DFT results

crystal; space group; system; functional; remark; result
gas-phase DEA channel Si(SiH3)2 + e⁻ → Si(SiH3)⁻ + SiH3; -; -; CCSD(T)//ωB97X-D3(BJ); not checked against measurements; thermochemical threshold at 0 K 0.91 eV
OH-covered am-InGaZnO4 in a rearranged geometry, with 6.9 × 10¹⁴ OH/cm² replaced by Cl; -; reaction OH(surface) + HCl(g) → Cl(surface) + H2O(g), simulation cell with a 1.16 nm² cross-section parallel to the surface; HSE06//r2SCAN+rVV10; "not checked against measurements; a rebuilt layer, which a real surface needn't reach; one patch of a glass that a learned potential made"; "mean reaction energy between zero coverage and this coverage -0.36 eV; incremental reaction energy, averaged from 5.2 per nm² up to this coverage 0.10 eV"
F/Si(100)-(2×1) (two F per dimer, one on each atom); -; one impact of a neutral 25 eV Ar atom, incident along the normal, aimed at a point 0.1 Å from the highest atom, which is F, on a line that passes 0.11 Å from F 1.5 Å above the top and 0.60 Å from Si at the top, slab at 0 K, depths below the host's highest atom, negative above it; r2SCAN molecular dynamics; one trajectory, not a mean; potential energy change ΔV at 483.3 fs along the trajectory 9.64 eV
SiH2CH3* on Si-terminated t-WSi2(112); -; -; rev-vdW-DF2; some starts fell apart, so it may be short-lived; "q_Bader(ads) 0.13 e; ΔΦ (after minus before adsorption) at one adsorbate per 1.24 nm² -0.15 eV; top harmonic vibrational frequency of the adsorbed species 3022 1/cm"
perovskite phase of AgNbO3; -; unstressed P21/c cell, pseudocubic setting a ≤ b ≤ c, monodomain, constant strain, 0 K; r2SCAN+rVV10 with PBEsol's Born charges and ε∞; "this method missed its lab check; seems to include a switch that may be irreversible"; "dielectric constant along b between fields of ±1 MV/cm 294; P_ind along b at 1 MV/cm 25.91 μC cm⁻²; stored energy density U under an electric field of 1 MV/cm along b 6.26 J/cm³"
pristine W(110); -; "bis(ethylbenzene)molybdenum adsorbed on a full inhibitor layer of pyridine (bound by pyridine → C5H4N* + ½ H2; 4.7 per nm²), less one molecule per cell,, cell footprint 1.48 nm²"; optB88-vdW//r2SCAN+rVV10; "not checked against measurements; a structure isn't fully relaxed"; energy of molecular adsorption, with negative values meaning bound -1.28 eV
gas-phase oxygen atom transfer reaction CuCl + N2O → CuOCl + N2; -; -; PW6B95-D3(BJ)//ωB97X-D3(BJ); the same calculation in ωB97M-V missed its lab check on transition metals' reaction enthalpies; ΔrH(298 K) -16.0 kJ mol⁻¹
single adatom of Ru on the Cu(111) substrate capped with one pseudomorphic Rh layer; -; -; RPBE; "not checked against measurements; functionals disagree on its spin; the added element's arrangement is assumed"; hopping barrier along the easiest diffusion direction 0.197 eV
elementary step CH3C(C)CHCCH2* + * → CH3C(C)CH* + CH2C* on Ru(0001); -; -; r2SCAN+rVV10//rev-vdW-DF2; not checked against measurements; reaction energy with each species adsorbed separately -0.27 eV
NiI2(ads) → NiI(ads) + I(ads) on the Ni(111) surface; -; -; r2SCAN+rVV10//rev-vdW-DF2; "the same calculation in rev-vdW-DF2 missed its lab check; the saddle has no imaginary mode on a rigid slab"; forward barrier Ea,fwd, referenced to the adsorbed reactant 0.33 eV
Al3Sc; Pm-3m; free-standing [111] NW (diameter 1.31 nm), 56 atoms per unit cell, composition Al42Sc14; DFT (r2SCAN); -; "average bond length change upon relaxation from the ideal cut -0.6 %; maximum wire width measured from nucleus to nucleus 12.4 Å"
α-cristobalite SiO2(101) with 4.9 single silanols per nm²; -; "O atom (in C4H10AlO4; bonded to C and Al; accepting an H bond from O) of the adsorbed product of the step O-AlMe(OiPr)* + O3 → O-Al(OiPr)(CH2-OOOH)* (earlier: AlMe2(OiPr) monomer binds at O-H and loses Me as CH4), coverage 0.61 per nm²"; r2SCAN+rVV10; the product may have lower forms; "internuclear distance of the oxygen-carbon bond 1.43 Å; internuclear distance of the oxygen-aluminum bond 1.73 Å; hydrogen-bond distance to the H of the donor O–H group 1.60 Å; vertical position with respect to the top non-H surface atom prior to adsorption 1.3 Å"
amorphous In-Zn oxide (In:Zn = 1:3); -; "O atom (bonded to 1 In and 3 Zn; 2.77 Å from the defect) at an O vacancy (charge 0; the missing O was bonded to 3 In and 1 Zn; nearest metals In at 2.0 Å, In at 2.0 Å, In at 2.7 Å, Zn at 2.7 Å and Zn at 2.9 Å)"; HSE06 on r2SCAN geometries; "such values missed their lab check; a learned potential made the glass; it may ionize in a larger cell"; C_Q (e²qQ/h) of ¹⁷O 3.12 MHz
monoclinic ZrO2; P21/c; interstitial Ru; r2SCAN with HSE06 band edges; a lower state may be missing; "ZPL position for hole capture by a center of charge +1 2.72 eV; reorganization energy for hole capture by the q = +1 defect 1.37 eV; mean phonon energy of the q → q + 1 hole-capture transition with q = +1 41 meV; classical activation barrier to radiationless hole capture at a centre of charge +1 0.33 eV; luminescence band width at 300 K for capture of a hole by the defect with charge +1 0.69 eV"
bare (001) face of tetragonal-phase SrTiO3, terminated by a TiO2 plane; -; "etch step *TiF + HF(g) → *TiF-F + H (on 1 O) (HF splitting its H-F bond; once the site has reacted with 1 HF), simulation cell with a 1.21 nm² cross-section parallel to the surface"; rev-vdW-DF2//r2SCAN+rVV10; "not checked against measurements; a surface atom is also pulled from its site"; reaction energy referenced to the separated reactants -0.75 eV
a-In–Ga–Zn–O with cation ratio In:Ga:Zn = 4:2:3; -; O atom (bonded to 2 In and 2 Zn at 1.91 to 2.26 Å), pristine, quenched model 5; LAK on r2SCAN geometries; "such values missed their lab check; a learned potential made the glass"; C_Q (e²qQ/h) of ¹⁷O 1.73 MHz
one Re atom on free-standing monolayer 1H-MoS2 with a vacancy of one Mo and all its six S neighbours; -; -; HSE06+rVV10 on r2SCAN+rVV10 geometries; "the same calculation in r2SCAN+rVV10 missed its lab check; includes a lasting relaxation of the sheet; the empty opening is metastable; a lower state that displaces an atom of the sheet isn't counted"; ΔE_min (ref. adatom on pristine sheet) -5.97 eV
isolated neutral P–Ru atom pair; -; lowest electronic state found, interaction energy divided by the bare nuclear Coulomb repulsion; scalar-relativistic r2SCAN; not checked against measurements; "screening function φ(1.1 Å) 0.00696; screening function φ(1.2 Å) 0.00453; screening function φ(1.3 Å) 0.00283; screening function φ(1.4 Å) 0.00164; screening function φ(1.5 Å) 0.000805; screening function φ(1.6 Å) 0.000220"
beta-Si3N4; -; N interstitial, charge 0, spin 1/2, about Cs symmetry, nucleus: Si with 5 N at 1.74 to 1.83 Å, 1.83 Å from the atom with the most spin; hybrid DFT (HSE06); the isotropic part lacks core polarization; "²⁹Si A-tensor principal component of least magnitude 9.61 MHz; ²⁹Si hyperfine parameter A2 (principal values ordered by magnitude) 9.97 MHz; ²⁹Si principal hyperfine coupling constant of largest magnitude 12.3 MHz"
CCO(ads) → C2(ads) + O(ads) on the Mo(111) surface; -; -; rev-vdW-DF2; not checked against measurements; reaction energy with each species adsorbed separately -1.10 eV
the gas-phase dissociative electron attachment e⁻ + GaHCl2 → GaHCl + Cl⁻; -; -; ωB97M-V//ωB97X-D3(BJ); not checked against measurements; thermochemical threshold at 0 K 0.74 eV
substitutional B on the Si site at the Si-terminated CoSi2(111)/β-Si3N4(0001) coincidence interface; -; Si replaced by a solute atom 2.3 Å from the interface, coverage one solute per 0.49 nm², 4 and 1 surface cells matched, relative rotation 0°, Si3N4 strained -1.2% and -1.2%; DFT (r2SCAN); "not checked against measurements; an idealized interface, with no sites tried inside the Si3N4"; impurity segregation energy with respect to a substitutional lattice site in bulk CoSi2 (negative if bound) -1.03 eV
elementary step *SiI2OCH(CH2N(CH3)2)(CH3) → *SiIOCH(CH2N(CH3)2)(CH3) + *I over NiSi2(111) (Si-terminated); -; -; harmonic transition-state theory on rev-vdW-DF2; this method missed its lab check on barriers; "log10 kf(200 °C) in s⁻¹ 7.0; log10 kf(300 °C) in s⁻¹ 8.0; log10 kf(400 °C) in s⁻¹ 8.7; 300 °C reverse rate constant per site at unit coverages, log10(k/s⁻¹) 7.9"
adsorbed HCOOH on an isolated S-deficient MoS2 monolayer, one out of every 16 upper-face S atoms being absent; -; molecular adsorbate, areal density 0.72 nm⁻²; r2SCAN+rVV10; -; "length of the shortest O-H···S H-bond, measured from the adsorbate H atom to the acceptor 2.47 Å; largest-magnitude change in C-O bond length on adsorption (signed) -0.009 Å; largest-magnitude change in O-H bond length on adsorption (signed) 0.006 Å; largest-magnitude change in C-H bond length on adsorption (signed) 0.000 Å"